Simulation summary

| compound | space group | functional | density [g/cm³] | formation energy ΔE<sub>cp</sub> relative to the most competing phases [meV atom⁻¹] | cohesive energy per atom [eV per atom] |
|---|---|---|---|---|---|
| Ba<sub>11</sub>W<sub>4</sub>O<sub>23</sub> | #1 | r2SCAN | 6.64 | 5 | 6.08 |